triclinic Li2CdGeSe2S2 [No. 1] | r²SCAN (remark: without LO-TO splitting) | highest phonon wavenumber at q = 0 (without LO–TO splitting) 385 cm^-1
Ag2Cu3 [C2/m] | HSE06 (remark: without LO-TO splitting) | highest phonon wavenumber at q = 0 (without LO–TO splitting) 183 cm^-1
GeSi11C2 [R3m], -0.8% uniaxial strain along [0001] | r²SCAN (remark: without LO-TO splitting) | highest phonon wavenumber at q = 0 (without LO–TO splitting) 747 cm^-1
Sn3SeS5 [P3m1], -0.75% biaxial strain in the (0001) plane | rVV10 (remark: without LO-TO splitting) | highest phonon wavenumber at q = 0 (without LO–TO splitting) 329 cm^-1
YAg2Ga2 [I4/mmm] | PET-MAD-S 1.6 (machine-learned potential) (remark: without LO-TO splitting) | highest phonon wavenumber at q = 0 (without LO–TO splitting) 260 cm^-1
trigonal In5GaAs6 [No. 157] | PET-MAD-S 1.6 (machine-learned potential) (remark: without LO-TO splitting) | highest phonon wavenumber at q = 0 (without LO–TO splitting) 233 cm^-1
rhombohedral ordered In0.4Al0.6Sb0.8As0.2 [No. 160] | GGA-PBEsol (remark: without LO-TO splitting) | highest phonon wavenumber at q = 0 (without LO–TO splitting) 348 cm^-1
orthorhombic BeCdSeTe [No. 25] | HISS (remark: without LO-TO splitting) | highest phonon wavenumber at q = 0 (without LO–TO splitting) 477 cm^-1
K2PbGeBr6 [R3], at 3 GPa | r²SCAN (remark: without LO-TO splitting) | highest phonon wavenumber at q = 0 (without LO–TO splitting) 179 cm^-1
tetragonal Cs2HgPbSe4 [No. 82] | PET-OMAD-S (machine-learned potential) (remark: without LO-TO splitting) | highest phonon wavenumber at q = 0 (without LO–TO splitting) 188 cm^-1
orthorhombic Ga5AlN6 [No. 65], +2% biaxial strain in (001), no Poisson relaxation | GGA-PBEsol (remark: without LO-TO splitting) | highest phonon wavenumber at q = 0 (without LO–TO splitting) 585 cm^-1
cubic TaCu2In [No. 225] | r²SCAN (remark: without LO-TO splitting) | highest phonon wavenumber at q = 0 (without LO–TO splitting) 181 cm^-1